With r2SCAN, we obtain for a Zn atom (bonded to 4 O; to 5 O without the defect; 2.67 Å from the defect) at an O vacancy (charge 0; the missing O was bonded to 1 In, 1 Ga and 2 Zn; nearest metals In at 1.5 Å, Ga at 1.8 Å, Zn at 2.2 Å, Zn at 2.7 Å and Ga at 3.5 Å) in a-InGaZnO4 (cooling rate 3 K/ps) (remark: not checked against measurements; a learned potential made the glass; includes a lasting rearrangement of the glass; with the core hole its sign may differ) an initial-state Zn 1s core-level shift (CLS) from the mean Zn binding energy in the defect-free film of -0.12 eV and an initial-state contribution to the Zn 1s binding energy shift, referenced to the same atom with no defect present of 0.13 eV.